DFT results

We ran r2SCAN meta-GGA on InAlO3 in No. 221 and found that its volume is 9.9 Å3/atom.